crystal & system & method & remark & log₁₀ of the first-order rate constant for reaction from the adsorbed state, in s⁻¹, at 100 °C & log₁₀ of the first-order rate constant for reaction from the adsorbed state, in s⁻¹, at 200 °C & log₁₀ of the first-order rate constant for reaction from the adsorbed state, in s⁻¹, at 300 °C & log₁₀ of the first-order rate constant for reaction from the adsorbed state, in s⁻¹, at 400 °C \\
\hline
silanol-terminated SiO$_2$(101) in the α-cristobalite structure, α$_{OH}$ = 4.9 OH/nm² (single silanols only) & reaction O-Co(iPr-amd)* + N2H4 → O-Co(NHNH2)* + HiPr-amd (co-reactant's ligand exchange; following O-H* + Co(iPr-amd)2 → O-Co(iPr-amd)* + HiPr-amd; the grafted Co is bonded to one O and one OH of the surface; iPr-amd = N,N'-diisopropylacetamidinato), 1.63 nm² cell & transition-state theory on rev-vdW-DF2//r2SCAN+rVV10 & r2SCAN+rVV10 missed its lab check on barriers; the products lie above the transition state; the reference surface isn't in its lowest form; the reference surface relaxed to a lower form & 10.1 & 10.7 & 11.0 & 11.3 \\